PBEsol run on AlGa2P3 (P63mc) finished: configurational energy relative to the ordered P3m1 structure containing 33% unlike pairs = 0.037 meV per atom